Simulation summary

| compound | system | method | remark | result |
|---|---|---|---|---|
| α-cristobalite SiO2(101) with 4.9 single silanols per nm² | band of the O-H stretch of hydrogen-bonded OH bonded to Si (one mode per cell) at the reacting site after the step O-H* + HfCp2Cl2 → O-Hf(C5H5)2Cl* + HCl, 1.6 nm² cell | rev-vdW-DF2 | the product may have lower forms | average bond length for the stretching mode 0.985 Å |
| otherwise H-terminated Si(110) | band of the Ge-C stretch of CH3 bonded to Ge (one mode per cell) at the reacting site before the step CH3* + H* → CH4(g) (at two bonded surface atoms (Ge-CH3 and Ge-H)), slab model with a cell area of 1.3 nm² | rev-vdW-DF2 | - | average bond length for the stretching mode 1.994 Å |
| clean Mo(110) | band of the symmetric C-H stretch of CH3 bonded to three Mo (one mode per cell) at the reacting site before the step Me* → CH2* + H* (earlier: Me is adsorbed alone), slab model with a cell area of 1.1 nm² | rev-vdW-DF2 | - | average bond length for the stretching mode 1.130 Å |
| bare Ir(111) | band of the symmetric C-H stretch of CH2 bonded to two Ir (one mode per cell) at the reacting site after the step Me* → CH2* + H* (earlier: Me is adsorbed alone), 1.0 nm² cell | r2SCAN+rVV10 | other bonds also changed, which the equation doesn't show; the product may have lower forms | average bond length for the stretching mode 1.096 Å; axial component of the bond's Cartesian interatomic force constant 29.5 eV/Å² |
| ruthenium(0001) carrying a quarter monolayer of oxygen in hcp hollows, (2×2) | band of the antisymmetric W-F stretch of F bonded to Ru and W (one mode per cell) at the reacting site after the step WF6 → WF5* + F*, slab model with a cell area of 1.0 nm² | GGA-PBEsol | the product may have lower forms | average bond length for the stretching mode 1.972 Å |
| clean Al(111) | band of the Al-Mo stretch of Mo bonded to four Al and four Cl (mixed with the motion of the slab's own bonds; Al-Cl stretch of Cl bonded to Al and Mo; one mode per cell) at the reacting site after the step MoCl5 → MoCl4* + Cl*, slab model with a cell area of 1.1 nm² | GGA-PBEsol | the product may have lower forms | average bond length for the stretching mode 2.567 Å |
| a-InGaZnO4 terminated by OH at an areal density of 6.9 nm⁻² | band of the O-H stretch of OH bonded to Ga (one mode per cell) at the reacting site before the step O-H* + TiCl4 → O-TiCl3* + HCl, slab model with a cell area of 1.2 nm² | rev-vdW-DF2 | one small patch, and a learned potential made the glass | average bond length for the stretching mode 0.973 Å |
| amorphous Si3N4 with 4.3 NH2/nm² and 4.3 NH/nm² | band of the symmetric N-H stretch of NH2 bonded to Si (2 modes per cell) at the reacting site before the step N-H* + Hf(NMe2)4 → N-Hf(NMe2)3* + HNMe2, slab model with a cell area of 1.2 nm² | GGA-PBEsol | one small patch, and a learned potential made the glass | average bond length for the stretching mode 1.023 Å |
| uncovered GaN(10-10) | band of the C-H stretch of CH3 bonded to N (one mode per cell) at the reacting site after the step Hf(NMe2)4 → Hf(NMe2)3* + NMe2*, slab model with a cell area of 1.0 nm² | r2SCAN+rVV10 | the product may have lower forms | average bond length for the stretching mode 1.092 Å; axial component of the bond's Cartesian interatomic force constant 29.7 eV/Å² |
| bare wz-ZnO(10-10) | band of the antisymmetric Hf-O stretch of O bonded to Hf and three Zn (mixed with the Zn-O stretch of O bonded to Hf and three Zn; one mode per cell) at the reacting site after the step HfCl4 → HfCl3* + Cl*, slab model with a cell area of 1.3 nm² | r2SCAN+rVV10 | the product may have lower forms | average bond length for the stretching mode 2.017 Å; axial component of the bond's Cartesian interatomic force constant 11.4 eV/Å² |
| α-Al2O3(0001) surface without adsorbates | band of the symmetric Mo-F stretch of F bonded to Mo (mixed with the Al-O stretch of O bonded to three Al and Mo; one mode per cell) at the reacting site after the step MoF6 → MoF5* + F*, slab model with a cell area of 1.4 nm² | rev-vdW-DF2 | the product may have lower forms | average bond length for the stretching mode 1.858 Å |
| amine-functionalized monoclinic HfO2(001) (3.8 bridging NH2 per nm², 3.8 bridging OH per nm²) | band of the symmetric Si-C stretch of CH3 bonded to Si (one mode per cell) at the reacting site after the step N-H* + SiMe3(NMe2) → N-SiMe3* + HNMe2, slab model with a cell area of 1.1 nm² | rev-vdW-DF2 | the product may have lower forms | average bond length for the stretching mode 1.882 Å |